DFT results

Q: What does r2SCAN meta-GGA give for ZrMo3N2 (Amm2) (remark: without LO-TO splitting)?
A: The highest Γ-point phonon frequency is 676 cm-1.

Q: What does DFT (PBEsol) give for GaBP2 (P-4m2) (+1% [001] uniaxial strain) (remark: without LO-TO splitting)?
A: The highest Γ-point phonon frequency is 673 cm-1.

Task: estimate the DFT (PBEsol) result for SrAgZn2Ga (Imm2) (remark: without LO-TO splitting).
Answer: highest Γ-point phonon frequency 188 cm-1

Task: estimate the PET-OMat-S (machine-learned potential) result for Ga5N2PAs2 (Cm) (remark: without LO-TO splitting).
Answer: highest Γ-point phonon frequency 528 cm-1